In on Ni's site in amorphous Ni50Zr50, mean over sites
functional: RPBE on r2SCAN geometries
remark: not checked against measurements; a learned potential made the glass; only 1 site gave a value; sites were chosen for an easy hop of the host's atom
binding energy to a neighbouring Ni vacancy (positive if they attract): 0.19 eV
barrier to hop into a neighbouring Ni vacancy: 0.32 eV

tantalum in place of an nickel atom in amorphous Ni50Zr50, arithmetic mean over sites
functional: RPBE on r2SCAN geometries
remark: not checked against measurements; a learned potential made the glass; only 1 site gave a value; sites were chosen for an easy hop of the host's atom
binding energy to a neighbouring Ni vacancy (positive if they attract): -0.12 eV
barrier to hop into a neighbouring Ni vacancy: 0.36 eV